Relaxed structures from a DFT study of V on Si's site at the perfect 60° dislocation in Si (Fd-3m)

They can include metastable forms and reference structures, such as a clean host or a free molecule. Learned potentials proposed many of the starting structures, and made any amorphous part.

The defect in the dipole's cell (Si575V, charge -1, net moment 2 μB), relaxed in r2SCAN:
576
Lattice="18.2425 -18.9558 -1.0481 21.6862 18.9558 0.6063 0 0 15.3992" pbc="T T T"
Si 23.821 -0.402 -0.186
Si 25.96 0.444 -0.195
Si 17.624 -2.761 -0.063
Si 19.827 -16.2 0.009
Si 22.111 -15.403 0.021
Si 20.046 -6.723 0.048
Si 22.256 -5.926 0.045
Si 15.476 -3.598 0.006
Si 22.099 -3.56 -0.038
Si 24.305 -2.741 -0.021
Si 15.482 -15.433 0.071
Si 15.636 -13.082 0.136
Si 22.274 -13.034 0.07
Si 17.841 -12.25 0.089
Si 24.546 -12.272 0.109
Si 17.888 -9.891 0.106
Si 24.59 -9.878 0.105
Si 20.099 -9.086 0.08
Si 13.498 -6.835 0.145
Si 26.835 -6.652 0.114
Si 15.639 -5.951 0.086
Si 29.029 -3.303 0.089
Si 11.299 -3.181 0.142
Si 13.538 -9.153 0.175
Si 26.844 -9.078 0.163
Si 29.08 -5.761 0.179
Si 11.34 -9.885 0.344
Si 31.401 -2.674 0.291
Si 10.894 -0.932 0.33
Si 9.127 -6.145 0.482
Si 32.241 -0.374 0.484
Si 38.807 -0.422 0.513
Si 34.512 0.386 0.534
Si 6.912 -6.786 0.605
Si 9.145 -3.859 0.588
Si 34.95 2.725 0.734
Si 4.994 -2.747 0.756
Si 30.799 3.835 0.902
Si 33.024 6.766 0.882
Si 5.438 -0.412 0.969
Si 7.712 0.309 1.037
Si 1.154 0.412 0.971
Si 30.81 6.121 1.004
Si 8.402 2.619 1.132
Si 28.596 9.864 1.142
Si 29.051 0.905 1.158
Si 28.644 3.154 1.341
Si 10.843 3.29 1.339
Si 10.842 5.744 1.294
Si 26.439 6.814 1.338
Si 13.087 9.064 1.312
Si 26.397 9.133 1.309
Si 24.301 13.068 1.35
Si 17.677 5.912 1.431
Si 24.296 5.936 1.396
Si 13.094 6.638 1.356
Si 19.888 6.712 1.43
Si 19.834 9.076 1.4
Si 15.349 9.857 1.359
Si 22.046 9.879 1.377
Si 15.38 12.245 1.373
Si 22.093 12.239 1.396
Si 17.653 13.035 1.418
Si 24.461 15.419 1.418
Si 15.623 2.726 1.493
Si 22.31 2.748 1.541
Si 17.832 3.547 1.513
Si 24.46 3.583 1.476
Si 17.853 15.407 1.478
Si 20.136 16.187 1.464
Si 13.976 -0.458 1.673
Si 20.539 -0.413 1.724
Si 16.114 0.389 1.661
Si 22.716 0.405 1.732
Si 27.18 -0.295 1.752
Si 18.774 -15.385 1.947
Si 18.752 -3.568 1.878
Si 25.537 -3.496 1.937
Si 14.375 -2.808 1.925
Si 20.935 -2.761 1.865
Si 16.545 -16.212 1.973
Si 18.936 -13.03 2.003
Si 21.172 -12.233 1.996
Si 21.221 -9.867 2.005
Si 16.793 -9.099 2.036
Si 23.457 -9.079 2.02
Si 16.735 -6.745 2.011
Si 23.419 -6.699 1.982
Si 18.919 -5.929 1.965
Si 25.652 -5.883 2.018
Si 12.364 -3.909 2.046
Si 27.774 -2.61 1.991
Si 14.575 -12.264 2.069
Si 14.61 -9.927 2.096
Si 27.964 -9.934 2.107
Si 30.215 -6.638 2.125
Si 12.434 -6.192 2.123
Si 32.49 -5.909 2.229
V 32.659 -3.431 2.246
Si 10.235 -9.166 2.307
Si 31.174 0.7 2.277
Si 10.229 -6.866 2.367
Si 35.07 -2.674 2.364
Si 35.577 -0.388 2.445
Si 8.127 -2.953 2.548
Si 37.813 0.421 2.46
Si 5.864 -5.965 2.553
Si 5.941 -3.638 2.649
Si 33.957 3.609 2.675
Si 10.848 -0.899 2.775
Si 31.754 2.926 2.768
Si 34.056 5.939 2.777
Si 2.194 -0.398 2.9
Si 4.481 0.404 2.937
Si 8.57 -0.67 2.958
Si 4.954 2.74 2.994
Si 29.717 6.824 2.979
Si 29.697 9.127 3.039
Si 7.298 3.461 3.059
Si 7.416 5.851 3.091
Si 27.551 6.044 3.245
Si 9.702 6.591 3.195
Si 11.943 9.895 3.214
Si 25.308 9.934 3.228
Si 12.151 2.625 3.321
Si 14.286 5.879 3.303
Si 16.521 6.695 3.342
Si 23.191 6.728 3.319
Si 16.479 9.075 3.305
Si 23.135 9.083 3.295
Si 18.718 9.865 3.324
Si 18.766 12.235 3.334
Si 25.343 12.261 3.26
Si 21.009 13.032 3.331
Si 25.56 2.795 3.418
Si 14.397 3.496 3.382
Si 21.176 3.559 3.446
Si 27.65 3.718 3.373
Si 21.006 5.918 3.362
Si 21.193 15.393 3.391
Si 23.437 16.22 3.372
Si 12.69 0.306 3.501
Si 18.994 2.748 3.46
Si 17.221 -0.423 3.628
Si 19.385 0.401 3.62
Si 23.926 -0.39 3.681
Si 26.094 0.486 3.683
Si 22.104 -3.554 3.811
Si 17.632 -2.767 3.793
Si 24.318 -2.74 3.833
Si 19.828 -16.196 3.862
Si 15.468 -15.428 3.904
Si 22.108 -15.394 3.872
Si 22.273 -13.028 3.92
Si 17.841 -12.25 3.936
Si 20.1 -9.084 3.928
Si 20.048 -6.719 3.895
Si 15.638 -5.957 3.941
Si 22.26 -5.922 3.894
Si 15.486 -3.602 3.85
Si 11.221 -3 3.855
Si 15.631 -13.076 3.975
Si 24.545 -12.267 3.957
Si 17.888 -9.89 3.955
Si 24.592 -9.874 3.954
Si 26.846 -9.075 4.011
Si 13.511 -6.874 4.049
Si 26.839 -6.649 3.966
Si 29.086 -5.758 4.02
Si 29.06 -3.305 3.987
Si 13.542 -9.185 4.054
Si 11.336 -9.908 4.199
Si 31.445 -2.618 4.218
Si 32.059 -0.308 4.222
Si 9.136 -6.099 4.32
Si 34.412 0.409 4.318
Si 6.922 -6.759 4.447
Si 9.137 -3.8 4.412
Si 38.821 -0.427 4.371
Si 5.019 -2.749 4.623
Si 34.927 2.732 4.567
Si 33.015 6.739 4.739
Si 1.144 0.418 4.823
Si 30.806 3.78 4.776
Si 5.539 -0.423 4.859
Si 30.801 6.078 4.867
Si 7.883 0.288 4.976
Si 8.435 2.625 4.993
Si 28.599 9.889 4.987
Si 10.848 5.749 5.148
Si 26.426 6.855 5.134
Si 26.393 9.166 5.13
Si 10.859 3.298 5.199
Si 24.297 5.943 5.24
Si 13.098 6.642 5.207
Si 13.089 9.067 5.158
Si 15.35 9.861 5.229
Si 22.047 9.88 5.228
Si 22.095 12.241 5.247
Si 15.382 12.25 5.204
Si 24.307 13.063 5.211
Si 15.613 2.726 5.34
Si 28.72 2.978 5.328
Si 24.45 3.588 5.329
Si 17.674 5.909 5.282
Si 19.886 6.71 5.284
Si 19.833 9.075 5.251
Si 17.656 13.031 5.256
Si 17.87 15.399 5.31
Si 24.477 15.418 5.283
Si 20.143 16.183 5.341
Si 22.302 2.754 5.384
Si 17.828 3.542 5.363
Si 13.844 -0.502 5.496
Si 16.009 0.378 5.496
Si 22.714 0.41 5.548
Si 20.55 -0.413 5.555
Si 18.758 -3.571 5.731
Si 20.939 -2.761 5.716
Si 27.25 -0.323 5.678
Si 16.507 -16.233 5.813
Si 18.751 -15.403 5.796
Si 21.164 -12.241 5.848
Si 23.412 -6.706 5.834
Si 18.927 -5.929 5.816
Si 12.291 -3.741 5.808
Si 25.521 -3.509 5.798
Si 14.376 -2.811 5.762
Si 18.924 -13.042 5.853
Si 14.594 -12.274 5.925
Si 21.214 -9.873 5.856
Si 16.8 -9.095 5.887
Si 23.452 -9.086 5.871
Si 16.744 -6.741 5.862
Si 12.385 -6.066 5.938
Si 25.645 -5.892 5.87
Si 27.761 -2.647 5.856
Si 14.628 -9.949 5.957
Si 27.976 -9.913 5.956
Si 30.229 -6.606 5.972
Si 10.239 -9.148 6.147
Si 32.519 -5.862 6.073
Si 32.63 -3.466 6.107
Si 10.22 -6.845 6.206
Si 34.988 -2.755 6.177
Si 35.464 -0.418 6.244
Si 31.386 0.673 6.231
Si 37.753 0.385 6.286
Si 5.882 -5.96 6.41
Si 8.188 -2.952 6.421
Si 29.102 0.875 6.404
Si 5.985 -3.629 6.514
Si 34.004 3.626 6.539
Si 31.815 2.949 6.65
Si 34.074 5.951 6.634
Si 2.179 -0.393 6.733
Si 4.446 0.418 6.75
Si 4.956 2.749 6.837
Si 29.708 6.846 6.819
Si 8.772 -0.728 6.916
Si 7.302 3.481 6.9
Si 7.421 5.868 6.937
Si 29.7 9.146 6.879
Si 9.71 6.608 7.043
Si 27.576 3.888 7.136
Si 27.503 6.17 7.061
Si 23.141 9.085 7.146
Si 11.964 9.914 7.063
Si 25.326 9.909 7.088
Si 25.362 12.247 7.117
Si 12.153 2.593 7.179
Si 14.394 3.486 7.235
Si 14.283 5.871 7.155
Si 21.014 5.917 7.213
Si 16.52 6.684 7.196
Si 23.199 6.732 7.17
Si 16.481 9.061 7.158
Si 18.716 9.863 7.174
Si 18.763 12.234 7.177
Si 21.007 13.028 7.182
Si 21.203 15.388 7.249
Si 23.434 16.225 7.222
Si 18.997 2.748 7.309
Si 25.561 2.793 7.255
Si 21.181 3.556 7.299
Si 17.219 -0.418 7.443
Si 12.753 0.279 7.425
Si 23.822 -0.401 7.515
Si 19.396 0.4 7.45
Si 25.963 0.443 7.504
Si 17.622 -2.761 7.635
Si 19.823 -16.201 7.71
Si 22.109 -15.402 7.722
Si 20.045 -6.723 7.748
Si 22.255 -5.926 7.745
Si 15.474 -3.598 7.704
Si 22.095 -3.56 7.665
Si 24.3 -2.74 7.684
Si 15.482 -15.434 7.767
Si 15.636 -13.083 7.836
Si 22.274 -13.034 7.77
Si 17.841 -12.251 7.788
Si 24.548 -12.27 7.809
Si 17.888 -9.892 7.806
Si 24.594 -9.875 7.805
Si 20.098 -9.086 7.78
Si 13.498 -6.834 7.844
Si 26.841 -6.646 7.815
Si 15.638 -5.95 7.785
Si 29.094 -3.303 7.828
Si 11.3 -3.181 7.841
Si 13.538 -9.151 7.875
Si 26.85 -9.073 7.862
Si 29.095 -5.756 7.876
Si 11.339 -9.882 8.044
Si 31.546 -2.638 8.044
Si 10.895 -0.933 8.03
Si 32.231 -0.325 8.149
Si 9.127 -6.145 8.182
Si 38.796 -0.425 8.212
Si 34.507 0.395 8.215
Si 6.913 -6.786 8.305
Si 9.146 -3.859 8.286
Si 34.949 2.731 8.431
Si 4.999 -2.747 8.46
Si 30.794 3.848 8.606
Si 33.024 6.769 8.582
Si 5.441 -0.411 8.67
Si 7.714 0.31 8.739
Si 1.148 0.412 8.675
Si 30.808 6.132 8.708
Si 8.403 2.62 8.832
Si 28.597 9.864 8.843
Si 29.05 0.911 8.852
Si 28.641 3.159 9.041
Si 10.845 3.292 9.04
Si 10.843 5.746 8.993
Si 26.439 6.814 9.039
Si 13.087 9.065 9.008
Si 26.398 9.133 9.009
Si 17.679 5.909 9.132
Si 24.296 5.936 9.095
Si 13.096 6.638 9.056
Si 19.888 6.712 9.13
Si 19.835 9.076 9.099
Si 15.345 9.866 9.068
Si 22.047 9.878 9.077
Si 22.094 12.238 9.095
Si 15.384 12.262 9.058
Si 17.661 13.025 9.108
Si 24.302 13.067 9.05
Si 24.467 15.418 9.124
Si 15.623 2.726 9.193
Si 22.309 2.749 9.241
Si 17.833 3.545 9.214
Si 24.46 3.583 9.175
Si 17.827 15.394 9.156
Si 20.119 16.188 9.175
Si 13.976 -0.458 9.373
Si 20.537 -0.413 9.423
Si 16.114 0.389 9.36
Si 22.714 0.406 9.431
Si 27.184 -0.293 9.453
Si 18.757 -15.4 9.646
Si 18.746 -3.569 9.576
Si 25.538 -3.497 9.636
Si 14.374 -2.808 9.625
Si 20.927 -2.762 9.563
Si 16.521 -16.239 9.671
Si 18.928 -13.04 9.702
Si 21.167 -12.238 9.696
Si 21.218 -9.871 9.704
Si 16.792 -9.099 9.736
Si 23.456 -9.08 9.72
Si 16.734 -6.746 9.71
Si 23.417 -6.7 9.681
Si 18.917 -5.929 9.665
Si 25.651 -5.883 9.717
Si 12.364 -3.909 9.746
Si 27.783 -2.61 9.69
Si 14.574 -12.264 9.769
Si 14.609 -9.928 9.796
Si 27.974 -9.919 9.807
Si 30.227 -6.615 9.829
Si 12.434 -6.191 9.822
Si 32.52 -5.879 9.937
Si 10.235 -9.165 10.007
Si 32.637 -3.492 9.974
Si 34.988 -2.763 10.049
Si 31.172 0.707 9.976
Si 10.229 -6.865 10.068
Si 35.5 -0.431 10.139
Si 8.132 -2.953 10.247
Si 37.771 0.378 10.157
Si 5.865 -5.965 10.253
Si 5.948 -3.639 10.349
Si 33.957 3.61 10.374
Si 10.85 -0.899 10.475
Si 31.753 2.933 10.467
Si 34.055 5.941 10.477
Si 2.191 -0.398 10.6
Si 4.48 0.405 10.637
Si 8.573 -0.67 10.658
Si 4.955 2.742 10.694
Si 29.716 6.827 10.684
Si 29.696 9.129 10.741
Si 7.301 3.465 10.759
Si 7.421 5.857 10.791
Si 27.551 6.042 10.946
Si 9.709 6.601 10.894
Si 11.963 9.906 10.916
Si 25.309 9.933 10.928
Si 12.152 2.625 11.02
Si 14.287 5.879 11.002
Si 16.522 6.693 11.042
Si 23.191 6.727 11.019
Si 16.481 9.074 11.004
Si 23.136 9.082 10.995
Si 18.72 9.863 11.024
Si 18.767 12.233 11.034
Si 25.345 12.26 10.96
Si 21.011 13.03 11.031
Si 25.559 2.796 11.117
Si 14.398 3.496 11.081
Si 21.175 3.559 11.146
Si 27.65 3.716 11.076
Si 21.006 5.918 11.062
Si 21.187 15.392 11.092
Si 23.434 16.219 11.073
Si 12.691 0.306 11.201
Si 18.994 2.745 11.159
Si 17.221 -0.424 11.328
Si 19.384 0.399 11.32
Si 23.923 -0.39 11.378
Si 26.092 0.488 11.381
Si 22.095 -3.556 11.505
Si 17.63 -2.768 11.493
Si 24.305 -2.741 11.523
Si 19.822 -16.198 11.561
Si 15.466 -15.434 11.604
Si 22.104 -15.395 11.57
Si 22.271 -13.029 11.619
Si 17.839 -12.253 11.636
Si 20.097 -9.086 11.627
Si 20.045 -6.721 11.593
Si 15.637 -5.958 11.641
Si 22.257 -5.923 11.591
Si 15.485 -3.603 11.551
Si 11.223 -3 11.556
Si 15.629 -13.08 11.674
Si 24.545 -12.266 11.656
Si 17.886 -9.893 11.654
Si 24.591 -9.874 11.653
Si 26.847 -9.075 11.712
Si 13.51 -6.875 11.749
Si 26.836 -6.649 11.665
Si 29.087 -5.762 11.726
Si 29.073 -3.311 11.673
Si 13.541 -9.185 11.754
Si 11.336 -9.909 11.899
Si 31.509 -2.647 11.878
Si 32.06 -0.309 11.922
Si 9.136 -6.099 12.02
Si 34.406 0.405 12.031
Si 6.922 -6.758 12.147
Si 9.14 -3.8 12.113
Si 38.805 -0.431 12.07
Si 5.023 -2.749 12.319
Si 34.924 2.731 12.266
Si 33.014 6.738 12.44
Si 1.134 0.417 12.519
Si 30.807 3.773 12.48
Si 5.541 -0.423 12.557
Si 30.801 6.074 12.568
Si 7.884 0.289 12.675
Si 8.436 2.626 12.692
Si 28.599 9.89 12.688
Si 10.849 5.75 12.847
Si 26.426 6.854 12.834
Si 26.394 9.165 12.83
Si 10.859 3.299 12.898
Si 24.296 5.942 12.94
Si 13.099 6.639 12.907
Si 13.088 9.064 12.862
Si 15.345 9.861 12.921
Si 22.048 9.878 12.927
Si 22.095 12.239 12.947
Si 15.386 12.255 12.922
Si 24.308 13.063 12.91
Si 15.613 2.725 13.04
Si 28.723 2.967 13.03
Si 24.449 3.587 13.029
Si 17.675 5.905 12.979
Si 19.886 6.709 12.983
Si 19.834 9.076 12.952
Si 17.661 13.018 12.964
Si 17.825 15.386 13.023
Si 24.482 15.417 12.978
Si 20.114 16.183 13.028
Si 22.301 2.754 13.084
Si 17.829 3.538 13.062
Si 13.844 -0.503 13.196
Si 16.01 0.377 13.195
Si 22.712 0.41 13.247
Si 20.549 -0.415 13.254
Si 18.757 -3.572 13.43
Si 20.938 -2.762 13.414
Si 27.243 -0.32 13.375
Si 16.505 -16.235 13.515
Si 18.749 -15.404 13.495
Si 21.163 -12.243 13.547
Si 23.409 -6.708 13.531
Si 18.927 -5.93 13.516
Si 12.292 -3.741 13.51
Si 25.508 -3.513 13.475
Si 14.377 -2.812 13.463
Si 27.738 -2.646 13.529
Si 18.923 -13.044 13.552
Si 14.593 -12.277 13.624
Si 21.213 -9.874 13.554
Si 16.798 -9.097 13.587
Si 23.451 -9.088 13.569
Si 16.744 -6.742 13.561
Si 12.385 -6.066 13.638
Si 25.64 -5.895 13.568
Si 14.627 -9.952 13.655
Si 27.974 -9.916 13.657
Si 30.224 -6.61 13.681
Si 10.239 -9.149 13.847
Si 32.515 -5.87 13.79
Si 32.618 -3.476 13.82
Si 10.22 -6.846 13.906
Si 34.978 -2.758 13.908
Si 35.459 -0.422 13.957
Si 37.75 0.383 13.991
Si 31.389 0.635 13.957
Si 5.881 -5.959 14.109
Si 8.188 -2.952 14.121
Si 29.103 0.864 14.113
Si 5.985 -3.629 14.213
Si 34.003 3.619 14.241
Si 31.819 2.925 14.344
Si 34.073 5.945 14.333
Si 2.177 -0.393 14.427
Si 4.445 0.417 14.445
Si 4.955 2.748 14.534
Si 29.709 6.843 14.519
Si 8.772 -0.728 14.615
Si 7.302 3.48 14.599
Si 7.42 5.867 14.636
Si 29.7 9.144 14.579
Si 9.709 6.606 14.743
Si 27.578 3.883 14.836
Si 27.504 6.166 14.76
Si 23.141 9.085 14.846
Si 11.962 9.91 14.766
Si 25.326 9.909 14.788
Si 25.361 12.247 14.816
Si 12.153 2.593 14.879
Si 14.394 3.485 14.935
Si 14.283 5.87 14.855
Si 21.014 5.916 14.913
Si 16.52 6.682 14.889
Si 23.199 6.731 14.87
Si 16.482 9.058 14.851
Si 18.716 9.863 14.875
Si 18.762 12.233 14.893
Si 21.006 13.027 14.88
Si 21.198 15.388 14.932
Si 23.431 16.224 14.909
Si 18.997 2.747 15.009
Si 25.561 2.793 14.955
Si 21.181 3.556 14.999
Si 17.22 -0.419 15.143
Si 12.753 0.279 15.124
Si 19.397 0.4 15.151
